Computed values

Q: What does r²SCAN-D4//ωB97X-D3(BJ) give for the gas-phase dissociative electron attachment e⁻ + SiF3(NHMe) → SiF3⁻ + NHMe (remark: not checked against measurements)?
A: The thermodynamic threshold energy at 0 K is 2.30 eV.

Q: What does B2GP-PLYP-D3(BJ)//ωB97X-D3(BJ) give for the gas-phase electron-impact dissociative ionization SnClBr2 + e⁻ → Cl⁺ + SnBr2 + 2e⁻ (remark: not checked against measurements)?
A: The thermodynamic threshold energy at 0 K is 14.73 eV.